Simulation summary

[PBEsol] Cu2Ag7 (C2/m, #12), neutral B interstitial (B_i), 36-atom supercell, Cu-rich conditions: formation energy = 1.48 eV
[PBEsol] Al3Pt2Y (P-3m1, #164), neutral Pt monovacancy (VPt), 54-atom cell, chemical potentials of the pure elements: formation energy = 2.56 eV